amorphous Si3N4, surface groups: 4.3 NH2/nm² + 4.3 NH/nm², tetrakis(dimethylamido)hafnium adsorbed on a full inhibitor layer of HCOOH (bound by HCOOH + NH2* → CHO2* + NH3; 4.3 per nm²), less one molecule per cell,, in-plane cell area 1.16 nm² by transition-state theory on ωB97M-V//r2SCAN+rVV10 (remark: not checked against measurements; one patch of a glass that a learned potential made; the slab has a lower form; with estimated vibrations) → Arrhenius activation energy of molecular desorption (250 °C) 1.17 eV, log10 of the rate constant of molecular desorption in s⁻¹ (150 °C) 8.8, log10 of the rate constant of molecular desorption in s⁻¹ (250 °C) 11.5
amorphous SiO2 dried to 1.4 free OH per nm², with strained Si atoms exposed, MoOCl4 adsorbed, in-plane cell area 1.45 nm² by transition-state theory on rev-vdW-DF2//r2SCAN+rVV10 (remark: not checked against measurements; one patch of a glass that a learned potential made; the slab has a lower form) → Arrhenius activation energy of molecular desorption (250 °C) 0.60 eV, log10 of the rate constant of molecular desorption in s⁻¹ (150 °C) 10.3, log10 of the rate constant of molecular desorption in s⁻¹ (250 °C) 11.7, log10 of the rate constant of molecular desorption in s⁻¹ (350 °C) 12.6
bare W(110), methoxo(methyl)bis(methylcyclopentadienyl)hafnium adsorbed on a full inhibitor layer of aniline (bound by aniline → C6H6N* + ½ H2; 2.0 per nm²), less one molecule per cell,, 1.48 nm² cell by transition-state theory on optB88-vdW//r2SCAN+rVV10 (remark: not checked against measurements; with estimated vibrations) → Arrhenius activation energy of molecular desorption (250 °C) 1.70 eV, log10 of the rate constant of molecular desorption in s⁻¹ (150 °C) 1.9, log10 of the rate constant of molecular desorption in s⁻¹ (250 °C) 5.7, log10 of the rate constant of molecular desorption in s⁻¹ (350 °C) 8.4